{"compound": "FeB-type TiSi", "space_group": "Pnma", "system": "(001) surface, 5.0 Å film", "method": "GGA-PBEsol", "mean density of states in a window of roughly ±0.2 eV centred on EF [states/eV per atom]": 1.253}
{"compound": "PbTaPCl", "space_group": "#156", "method": "PBE+D3(BJ)", "mean density of states in a window of roughly ±0.2 eV centred on EF [states/eV per atom]": 0.355, "C11 [GPa]": 139.9, "C12 [GPa]": 40.96, "C13 [GPa]": 7.71, "C33 [GPa]": 62.62, "C44 [GPa]": -4.74}
{"compound": "Si3C2Ge", "space_group": "Imm2", "system": "(100) surface, 4.8 Å film", "method": "GGA-PBEsol", "mean density of states in a window of roughly ±0.2 eV centred on EF [states/eV per atom]": 0.500}
{"compound": "ZrN(10-10) surface", "space_group": "#194", "system": "5.5 Å film", "method": "DFT-LDA", "mean density of states in a window of roughly ±0.2 eV centred on EF [states/eV per atom]": 0.459}